hexagonal MoC (molybdenum monocarbide) (P6̄m2), tungsten dopant on a molybdenum site / optB86b-vdW on r²SCAN geometries (remark: not checked against measurements) / heat of solution of tungsten (references: bulk W and bulk Mo): -0.04 eV
SiH4 adsorbed on Si-terminated MnP-type RhSi(011) (axes b < a < c) precovered with 15.2 Si per nm², 1.58 nm² cell / rev-vdW-DF2 / Si-H bond length of the adsorbed species: 1.49 Å
CH₃OH* → CH₃O* + H* on Mo(110) precovered with 1.8 CH₂CHCHCH₂/nm², surface cell area 1.12 nm² / rev-vdW-DF2 (remark: the layer has a lower arrangement that the search missed) / O-H separation at the saddle point for the dissociating bond: 1.18 Å / imaginary frequency of the transition state (magnitude, rigid slab): 979 cm⁻¹ / Bader charge on the adsorbate in the transition state (net): -0.37 e / zero-point energy correction to the forward activation energy: -0.17 eV
hydroxylated m-ZrO₂(1̄11) at a bridging OH coverage of 4.5 nm⁻², surface O atom (bonded to H and Zr; accepting an H bond from O; 0.4 Å above the adsorbate-free surface's top heavy atom) beside reacted dicobalt hexacarbonyl tert-butylacetylene (rearranged), adsorption density 0.75 nm⁻² / r²SCAN+rVV10 (remark: other products may be lower) / oxygen–hydrogen bond length: 0.96 Å / oxygen–zirconium bond length: 2.04 Å / d(H···A) of the H-bond accepted from O: 2.20 Å
amorphous phase of In-Ga-Zn-O with 1:2:1 cation stoichiometry, H atom (neighbours Ga at 1.56 Å (which has 3 O); nearest O at 2.73 and 2.87 Å) at an O vacancy holding one H (charge 0; as H on metal; the missing O was bonded to 1 In and 2 Ga; nearest metals Ga at 1.8 Å, Ga at 2.3 Å, Ga at 3.1 Å, In at 3.4 Å and Ga at 3.5 Å) / DFT-r2SCAN (remark: a learned potential made the glass; this form is never the stable one in HSE06) / Ns↑ − Ns↓ in the atom's PAW sphere: 0.003 electrons
gas-phase dissociative electron attachment e⁻ + LaCp2(SiH3) → LaCp(SiH3)⁻ + Cp / PBE0-D3(BJ)//ωB97X-D3(BJ) (remark: not checked against measurements; a ground state's spin is unsure) / thermodynamic energy threshold E_thr at 0 K: 3.50 eV
bare α-Al2O3(0001), reaction SiCl4 → SiCl3* + Cl* (dissociative adsorption), 1.37 nm² supercell / r²SCAN+rVV10 / newly formed Si–O bond distance in the final state: 1.59 Å / newly formed Cl–Al bond distance in the final state: 2.14 Å
elementary step Ir(hfac)(CO)₂* → Ir(hfac)(CO)* + CO* on B-precovered Ir(211) (2.2 B/nm²), 1.82 nm² cell, hfac: hexafluoroacetylacetonate / harmonic transition-state theory on RPBE//rev-vdW-DF2 (remark: may be too fast, as any rise to the separated fragments isn't counted) / base-10 logarithm of the forward reaction rate constant in s⁻¹ at 200 °C: 8.7 / base-10 logarithm of the forward reaction rate constant in s⁻¹ at 300 °C: 9.4 / base-10 logarithm of the forward reaction rate constant in s⁻¹ at 400 °C: 9.9 / reactive sticking coefficient at 300 °C (log10): 0.0